First-principles data

Q: What does r²SCAN+D3(BJ) give for CTi2V (space group P63/mmc, hexagonal)?
A: The volume is 13 Å^3/atom.